DFT results

formula & case & theory & core-level Sn 3d5/2 binding-energy shift (relative to Sn bonded to 4 C in gaseous SnMe4) [eV] \\
\hline
gaseous tetramethoxotin (Sn(OMe)4) & Sn atom (bonded to 4 O), free molecule & RPBE ΔSCF on r²SCAN+rVV10 geometries & 1.48 \\